Simulation summary

Calculations on SiAs4Te7 in P-3m1 with r²SCAN+SOC (remark: The undoped crystal's own electrons and holes change the coefficient by 10 μV/K or more up to 10¹⁹ per cm³ at 300 K, up to 10²⁰ at 600 K and up to 10²⁰ at 900 K, and the second set's often at heavier doping and lower temperature too. Those values, of which some even have their sign reversed, hang on the gap, and on giving electrons and holes the same relaxation time. r2SCAN usually makes a gap too narrow. HSE06 gives these bands a gap of 0.17 eV) yield a σ/τ at zero doping and T = 300 K of 1.3 ×10¹⁸ per Ω m s, a σ/τ at zero doping and T = 600 K of 5.8 ×10¹⁸ per Ω m s and a σ/τ at zero doping and T = 900 K of 12 ×10¹⁸ per Ω m s.

Calculations on Ag4Bi2O5 in Pnna with r²SCAN+SOC yield a relaxation-time-normalized electrical conductivity of the undoped crystal parallel to the a axis at 900 K of 2.6e-05 ×10¹⁸ per Ω m s, an intrinsic b-axis conductivity per unit relaxation time (σb/τ) at T = 900 K of 8.8e-05 ×10¹⁸ per Ω m s and an intrinsic σ/τ along c at 900 K of 7.8e-05 ×10¹⁸ per Ω m s.

With HSE06+SOC, we obtain for ordered W0.5Mo0.5S2 in P-6m2 a σ/τ at zero doping and T = 600 K of 1.5e-05 ×10¹⁸ per Ω m s.

With HSE06+SOC, we obtain for Ti2Pt2GaSb in I-42d a σ/τ at zero doping and T = 900 K of 0.0036 ×10¹⁸ per Ω m s.